Computed values

rev-vdW-DF2//r2SCAN+rVV10 gives the reaction HfH2* + F* + SiH4(g) → HfH3* + SiH3F(g) at a top Hf atom (originally bonded to 6 F) on HfF4(-111) (1.78 nm² cell) (remark: not checked against measurements) an energy of reaction for ligand uptake of 0.82 eV.
rev-vdW-DF2//r2SCAN+rVV10 gives the reaction Ga* + PMe3(g) → Ga(PMe3)* at the added Ga atom (originally bonded to 6 F) on GaF3(01-12) with one added GaF3 unit (2.01 nm² cell) (remark: not checked against measurements; a state may be metastable) an energy of reaction for ligand uptake of -2.08 eV.
ωB97M-V//r2SCAN+rVV10 predicts that the reaction Cd* + CO(g) → Cd(CO)* at a top Cd atom (originally bonded to 7 F) on CdF₂(111) (lateral cell area of 1.50 nm²) (remark: not checked against measurements) has an energy of reaction for ligand uptake of -0.32 eV.
HSE06-D3(BJ)//r2SCAN+rVV10 gives the reaction ZrI* + F* + SiI4(g) → ZrI2* + SiFI3(g) at a top Zr atom (originally bonded to 6 F) on β-ZrF₄ (1̄11) facet (lateral cell area of 1.80 nm²) (remark: not checked against measurements) an energy of reaction for ligand uptake of 0.16 eV.